First-principles data

low-density a-InGaZnO4 model with ρ = 5.24 g·cm⁻³, O atom (neighbours Ga at 1.86 Å (which has 4 O), Ga at 1.86 Å (4 O), Ga at 1.88 Å (4 O)), defect-free, quenched sample 7, 1 eV broadening, energy scale calibrated to ZnO's measured peak / LAK with a full core hole on r2SCAN geometries (remark: not checked against measurements; a learned potential made the glass) / X-ray absorption cross section at the single peak of the oxygen K edge 1.23 Mb
the reaction Si2H6* → 2 SiH3* on Mo(321) precovered with 5.4 Si per nm², 1.11 nm² cell / rev-vdW-DF2 (remark: this method missed its lab check on clean surfaces' barriers; the barrier may be far too high, as the top wasn't joined to the reactant; no saddle, as the path falls straight to the products; further bonds break past the saddle) / apparent barrier along the proposed path, referenced to the gas-phase reactant -2.11 eV